formula; system; theory; remark; segregation energy at the most stable site, relative to an interstitial site in bulk Cu (negative = favorable segregation) [eV]
O at the Cu Σ3 (111)[11̄0] symmetric tilt GB (fcc); solute concentration at the boundary of 1 atom/0.66 nm²; RPBE; the same calculation in r2SCAN missed its lab check; -0.08